{"formula": "bare monoclinic HfO2(-111)", "case": "Cl atom (in C2H6ClSi; bonded to Si, and to Hf of the surface) of reacted SiMe2Cl2 (split into C2H6ClSi (on Hf and O) and Cl (on Hf)), coverage 0.76 per nm²", "xc": "r²SCAN on r²SCAN+rVV10 geometries", "remark": "other products may be lower", "Bader effective charge of chlorine in the ground state [e]": -0.76, "final-state Bader charge of Cl, including the core-hole charge [e]": 0.00, "number of electrons gained by the adsorbate on core-hole formation from Bader analysis, which overestimates the charge transfer": 0.16}
{"formula": "β-Si₃N₄(101̄0) (4.5 NH₂/nm², 4.5 NH/nm²)", "case": "Cl atom (bonded to Al; accepting 2 H bonds from N) of intact adsorbed AlMe2Cl, adsorption density 0.76 nm⁻²", "xc": "r²SCAN on r²SCAN+rVV10 geometries", "Bader effective charge of chlorine in the ground state [e]": -0.84, "final-state Bader charge of Cl, including the core-hole charge [e]": -0.01, "number of electrons gained by the adsorbate on core-hole formation from Bader analysis, which overestimates the charge transfer": 0.10}
{"formula": "adsorbate-free Al (111) facet", "case": "Cl atom (bonded to 2 Al of the surface; one of 2 alike) of the adsorbed product of the step WCl4* → WCl3* + Cl* (earlier: WCl5 dissociates at its bond to Cl), adsorption density 0.91 nm⁻²", "xc": "r²SCAN on r²SCAN+rVV10 geometries", "remark": "the product may have lower forms", "Bader effective charge of chlorine in the ground state [e]": -0.87, "final-state Bader charge of Cl, including the core-hole charge [e]": -0.16, "number of electrons gained by the adsorbate on core-hole formation from Bader analysis, which overestimates the charge transfer": 0.41, "range (max − min) of Cl 2p3/2 shifts over like atoms in the initial-state approximation [eV]": 0.21}
{"formula": "α-cristobalite SiO2(101) with 4.9 single silanols per nm²", "case": "Cl atom (bonded to W; one of 2 alike) of intact adsorbed WO2Cl2, coverage 0.61 per nm²", "xc": "r²SCAN on r²SCAN+rVV10 geometries", "Bader effective charge of chlorine in the ground state [e]": -0.48, "final-state Bader charge of Cl, including the core-hole charge [e]": 0.14, "number of electrons gained by the adsorbate on core-hole formation from Bader analysis, which overestimates the charge transfer": 0.08, "range (max − min) of Cl 2p3/2 shifts over like atoms in the initial-state approximation [eV]": 0.06}